| crystal | case | method | remark | shortest interfacial Nb-Ta bond, adsorbate Nb to substrate Ta [Å] |
|---|---|---|---|---|
| NbCl5 adsorbed on bare cubic TaN(100), distorted | coverage 0.65 per nm², intact | rev-vdW-DF2 | distant slab atoms move, so it may depend on the cell's size; the thin slab distorts; the surface is metastable, as it has a lower form | 2.88 |